First-principles data

When LaPr3Co8Sb8 in P4/mmm is calculated with DFT (r2SCAN), the bulk modulus is 100 GPa.
When Ca3Al2P4 in C2/c is calculated with r²SCAN+rVV10, the bulk modulus is 64 GPa.
When LiTi4VO8 in C2/m is calculated with r²SCAN+U, the bulk modulus is 106 GPa.
When La16OsPd15Sb32 in I-42m is calculated with r²SCAN+rVV10, the bulk modulus is 72 GPa.
We ran DFT (r2SCAN) on NaHf3N4 in Cmmm and found that its bulk modulus is 222 GPa.
When vanadyl arsenate in P4/n is calculated with r²SCAN+U, the bulk modulus is 39 GPa.
We ran r²SCAN+rVV10 on YRh2 in P6_3/mmc and found that its bulk modulus is 171 GPa.
When TlNd3Te2 in Pnma is calculated with DFT (r2SCAN), the bulk modulus is 57 GPa.
We ran DFT (PBEsol) on BaSrZrNbO6 in F-43m and found that its bulk modulus is 175 GPa.
We ran r²SCAN+rVV10 on LiSnCl3 in R3c and found that its bulk modulus is 16 GPa.
We ran DFT (r2SCAN) on Sc3Si in Pm-3m and found that its bulk modulus is 73 GPa.
We ran r²SCAN+rVV10 on ordered ZnTe0.2Se0.8 in R3m and found that its bulk modulus is 64 GPa.
When Zr4O in R-3 is calculated with DFT (r2SCAN), the bulk modulus is 127 GPa.
When Mg15Hf48GeN16 in Fmm2 is calculated with DFT (r2SCAN), the bulk modulus is 126 GPa.
When LaMg4Al2 in Cmmm is calculated with DFT (r2SCAN), the bulk modulus is 49 GPa.
When Sc10Sn3Te3 in P-62m is calculated with DFT (r2SCAN), the bulk modulus is 74 GPa.